Task: estimate the r2SCAN result for NaEuVO4 (Cmcm, orthorhombic).
Answer: 5d-projected local density of states at the Fermi level per eV per europium atom 0.003, 4f-projected local density of states at the Fermi level per eV per europium atom 0.70, 3d-projected local density of states at the Fermi level per eV per vanadium atom 0.021 and 2p-projected local density of states at the Fermi level per eV per oxygen atom 0.005

Q: What does r2SCAN give for Ti3Nb2Mo (P2_1/m, monoclinic)?
A: The 3d-projected local density of states at the Fermi level per eV per titanium atom is 1.07, the 4d-projected local density of states at the Fermi level per eV per niobium atom is 0.86 and the 4d-projected local density of states at the Fermi level per eV per molybdenum atom is 0.56.

Q: What does r2SCAN give for Ni7Pt2Cu (P-1, triclinic)?
A: The 3d-projected local density of states at the Fermi level per eV per nickel atom is 0.89, the 5d-projected local density of states at the Fermi level per eV per platinum atom is 0.52 and the 3d-projected local density of states at the Fermi level per eV per copper atom is 0.20.

Q: What does r2SCAN give for Y2Au4Ga5 (Fmmm, orthorhombic)?
A: The 4d-projected local density of states at the Fermi level per eV per yttrium atom is 0.45, the 5d-projected local density of states at the Fermi level per eV per gold atom is 0.083, the 4s-projected local density of states at the Fermi level per eV per gallium atom is 0.085 and the 4p-projected local density of states at the Fermi level per eV per gallium atom is 0.24.

Task: estimate the r2SCAN result for SrZn2Sn2 (I4/mmm).
Answer: 4d-projected local density of states at the Fermi level per eV per strontium atom 0.21, 3d-projected local density of states at the Fermi level per eV per zinc atom 0.006, 5s-projected local density of states at the Fermi level per eV per tin atom 0.056 and 5p-projected local density of states at the Fermi level per eV per tin atom 0.30

Task: estimate the r2SCAN result for Sm3Tl5 (Cmcm, orthorhombic).
Answer: 5d-projected local density of states at the Fermi level per eV per samarium atom 0.75, 6s-projected local density of states at the Fermi level per eV per thallium atom 0.030 and 6p-projected local density of states at the Fermi level per eV per thallium atom 0.29

Q: What does r2SCAN give for Ti3V3Pd2 (R32, rhombohedral)?
A: The 3d-projected local density of states at the Fermi level per eV per titanium atom is 0.88, the 3d-projected local density of states at the Fermi level per eV per vanadium atom is 1.13 and the 4d-projected local density of states at the Fermi level per eV per palladium atom is 0.23.

Task: estimate the r2SCAN result for ScAu8Zn2 (C2/m).
Answer: 3d-projected local density of states at the Fermi level per eV per scandium atom 0.48, 5d-projected local density of states at the Fermi level per eV per gold atom 0.049 and 3d-projected local density of states at the Fermi level per eV per zinc atom 0.004